Simulation summary

transition-state theory on optB88-vdW//r2SCAN+rVV10 gives the reaction Hf(OtBu)4 → Hf(OtBu)3* + OtBu* (Hf(OtBu)4 = tetrakis(tert-butoxo)hafnium) at a full inhibitor layer of pyridine (bound by pyridine → pyridine*; 2.5 per nm²) on bare Ru(0001) (1.57 nm² cell, gas at 10 Pa) (remark: not checked against measurements; the inhibitors move aside, over an unknown barrier; with estimated vibrations) a log10 of the rate constant of the reaction from the adsorbed state in s⁻¹ (250 °C) of -9.6.
transition-state theory on optB88-vdW//r2SCAN+rVV10 predicts that the reaction [C5HF6O2]* + MoCl5 → Cl* + [C5HF6O2]MoCl4* at a full inhibitor layer of hexafluoroacetylacetone (enol) (bound by Hhfac + OH* → C5HO2F6* + H2O; 2.7 per nm²) on amorphous Al2O3 with 7.2 OH per nm² (1.11 nm² cell, gas at 10 Pa) (remark: not checked against measurements; from a constrained structure, not a true saddle; one patch of a glass that a learned potential made; the slab has a lower form; with estimated vibrations) has a log10 of the rate constant of the reaction from the adsorbed state in s⁻¹ (400 °C) of -16.2.
transition-state theory on rev-vdW-DF2//r2SCAN+rVV10 gives the reaction Ru(EtCp)2 → Ru(EtCp)* + EtCp* (Ru(EtCp)2 = bis(ethylcyclopentadienyl)ruthenium) at a full inhibitor layer of aniline (bound by aniline → C6H6N* + ½ H2; 5.4 per nm²) on bare Cu(111) slab (1.48 nm² supercell, gas pressure 10 Pa) (remark: not checked against measurements; a surface atom is drawn up, over an unknown barrier; from a constrained structure, not a true saddle; with estimated vibrations) a log10 of the rate constant of the reaction from the adsorbed state in s⁻¹ (250 °C) of -19.7.
transition-state theory on ωB97M-V//r2SCAN+rVV10 predicts that the reaction Ru(C5H5)(CO)2* + H2 → RuH(CO)2* + CpH on amorphous SiO2 with 4.1 OH per nm², carrying the product of O-H* + RuCpEt(CO)2 → O-Ru(C5H5)(CO)2* + C2H6 (1.45 nm² supercell, gas pressure 10 Pa) (remark: not checked against measurements; one patch of a glass that a learned potential made; the precursor's own reaction is doubtful; the slab has a lower form; with estimated vibrations) has a log10 of the rate constant of the reaction from the adsorbed state in s⁻¹ (250 °C) of -5.6.
transition-state theory on rev-vdW-DF2//r2SCAN+rVV10 gives the reaction O-H* + Ru(chd)(CO)3 → O-Ru(CO)3(chd·H)* (Ru(chd)(CO)3 = tricarbonyl(1,3-cyclohexadiene)ruthenium) on TiN(111), with a full layer of O in the places of the next N, and H on one O in three (0.93 nm² cell, gas at 10 Pa) (remark: this method missed its lab check on sticking probabilities; with estimated vibrations) a log10 of the rate constant of the reaction from the adsorbed state in s⁻¹ (250 °C) of -6.1.
transition-state theory on optB88-vdW//r2SCAN+rVV10 gives the reaction Ru(tmm)(CO)3 → C7H5O3Ru* + H* (by C-H scission; Ru(tmm)(CO)3 = tricarbonyl(trimethylenemethane)ruthenium) at a full inhibitor layer of trimethoxy(propyl)silane (bound by Si(nPr)(OMe)3 → SiC6H15O3* + ½ H2; 1.8 per nm²) on bare Pt(111) slab (1.67 nm² supercell, gas pressure 10 Pa) (remark: not checked against measurements; an unconfirmed saddle; with estimated vibrations) a log10 of the rate constant of the reaction from the adsorbed state in s⁻¹ (250 °C) of -3.2.
transition-state theory on optB88-vdW//r2SCAN+rVV10 gives the reaction Ru(tmm)(CO)3 → Ru(tmm)(CO)2* + CO (Ru(tmm)(CO)3 = tricarbonyl(trimethylenemethane)ruthenium) at a full inhibitor layer of trimethoxy(propyl)silane (bound by Si(nPr)(OMe)3 + H* → SiC5H13O2* + CH4O; 2.3 per nm²) on hydroxylated monoclinic ZrO2(-111), with 4.5 bridging OH per nm² (1.33 nm² cell, gas at 10 Pa) (remark: not checked against measurements; from a constrained structure, not a true saddle; with estimated vibrations) a log10 of the rate constant of the reaction from the adsorbed state in s⁻¹ (250 °C) of -39.8.
transition-state theory on rev-vdW-DF2//r2SCAN+rVV10 gives the reaction Hf(OiPr)4 → Hf(OiPr)3* + OiPr* (Hf(OiPr)4 = tetraisopropoxohafnium) at a full inhibitor layer of bis(dimethylamino)dimethylsilane (bound by SiMe2(NMe2)2 → SiC4H12N* + C2H6N*; 1.3 per nm²) on bare W(110) (1.48 nm² cell, gas at 10 Pa) (remark: not checked against measurements; from a constrained structure, not a true saddle; the inhibitors move aside, over an unknown barrier; with estimated vibrations) a log10 of the rate constant of the reaction from the adsorbed state in s⁻¹ (250 °C) of -13.3.
transition-state theory on optB88-vdW//r2SCAN+rVV10 predicts that the reaction O-H* + MoO2(acac)2 → O-MoO(OH)(acac)2* (MoO2(acac)2 = bis(acetylacetonato)dioxomolybdenum) on β-Si<sub>3</sub>N<sub>4</sub>(0001) with 6.0 × 10¹⁴ cm⁻² OH and 6.0 × 10¹⁴ cm⁻² NH (1.50 nm² supercell, gas pressure 10 Pa) (remark: r2SCAN+rVV10 missed its lab check on sticking probabilities; a higher saddle may lie on the way; an unconfirmed saddle; from a constrained structure, not a true saddle; the slab has a lower form; with estimated vibrations) has a log10 of the rate constant of the reaction from the adsorbed state in s⁻¹ (250 °C) of 0.7.
transition-state theory on optB88-vdW//r2SCAN+rVV10 gives the reaction O-H* + HfCl4 → O-HfCl3* + HCl at a full inhibitor layer of butylphosphonic acid (bound by BuPO3H2 + OH* → PC4H10O3* + H2O; 4.7 per nm²), less one molecule per cell, on a-Ta<sub>2</sub>O<sub>5</sub> slab with 4.7 surface OH per nm² (1.27 nm² supercell, gas pressure 10 Pa) (remark: not checked against measurements; an unconfirmed saddle; one patch of a glass that a learned potential made; the reference layer relaxed to a lower form; the slab has a lower form; with estimated vibrations) a log10 of the rate constant of the reaction from the adsorbed state in s⁻¹ (250 °C) of -7.9.
transition-state theory on rev-vdW-DF2//r2SCAN+rVV10 gives the reaction O-[C4H12NSi]* + HfCl4 → O-HfCl3* + [C4H12NSi]Cl at a full inhibitor layer of bis(dimethylamino)dimethylsilane (bound by SiMe2(NMe2)2 + H* → SiC4H12N* + C2H7N; 1.4 per nm²) on Cu<sub>2</sub>O(100) with 5.6×10¹⁴ cm⁻² bridging OH (copper native oxide model) (1.43 nm² supercell, gas pressure 10 Pa) (remark: not checked against measurements; with estimated vibrations) a log10 of the rate constant of the reaction from the adsorbed state in s⁻¹ (250 °C) of -5.7.
transition-state theory on optB88-vdW//r2SCAN+rVV10 gives the reaction Ru(tmm)(CO)3 → Ru(tmm)(CO)2* + CO (Ru(tmm)(CO)3 = tricarbonyl(trimethylenemethane)ruthenium) at a full inhibitor layer of 3-hexyne (bound by hexyne + H* → C6H11*; 2.5 per nm²) on a-HfO<sub>2</sub> slab with 6.7 surface OH per nm² (1.19 nm² supercell, gas pressure 10 Pa) (remark: not checked against measurements; a higher saddle may lie on the way; from a constrained structure, not a true saddle; one patch of a glass that a learned potential made; with estimated vibrations) a log10 of the rate constant of the reaction from the adsorbed state in s⁻¹ (250 °C) of -19.8.
transition-state theory on optB88-vdW//r2SCAN+rVV10 gives the reaction O-[C3H9Si]* + MoO2Cl2 → O-MoOCl2(O[C3H9Si])* at a full inhibitor layer of (dimethylamino)trimethylsilane (bound by SiMe3(NMe2) + H* → SiC3H9* + C2H7N; 2.7 per nm²) on native oxide of tungsten, modeled as amorphous WO<sub>3</sub> with 4.1 OH per nm² (1.46 nm² supercell, gas pressure 10 Pa) (remark: not checked against measurements; one patch of a glass that a learned potential made; with estimated vibrations) a log10 of the rate constant of the reaction from the adsorbed state in s⁻¹ (400 °C) of -1.5.
transition-state theory on optB88-vdW//r2SCAN+rVV10 gives the reaction Mo(NtBu)2(NMe2)2 → Mo(NtBu)(NMe2)2* + NtBu* (Mo(NtBu)2(NMe2)2 = bis(tert-butylimido)bis(dimethylamido)molybdenum) at a full inhibitor layer of acetylacetone (enol) (bound by Hacac → C5H7O2* + ½ H2; 3.3 per nm²) on bare Mo(110) slab (1.54 nm² supercell, gas pressure 10 Pa) (remark: not checked against measurements; from a constrained structure, not a true saddle; its electronic state is in doubt; the inhibitors move aside, over an unknown barrier; with estimated vibrations) a log10 of the rate constant of the reaction from the adsorbed state in s⁻¹ (250 °C) of -52.6.
transition-state theory on rev-vdW-DF2//r2SCAN+rVV10 gives the reaction [C6H5N]H* + Ru(EtCp)2 → [C6H5N]Ru(EtCp)* + EtCpH (Ru(EtCp)2 = bis(ethylcyclopentadienyl)ruthenium) at a full inhibitor layer of aniline (bound by aniline + OH* → C6H6N* + H2O; 3.6 per nm²) on OH-terminated wz-CoO(0001), 5.7 bridge-bonded OH per nm², a model for cobalt's native oxide (1.40 nm² supercell, gas pressure 10 Pa) (remark: not checked against measurements; from a constrained structure, not a true saddle; this method nearly closes the oxide's gap; with estimated vibrations) a log10 of the rate constant of the reaction from the adsorbed state in s⁻¹ (250 °C) of -37.7.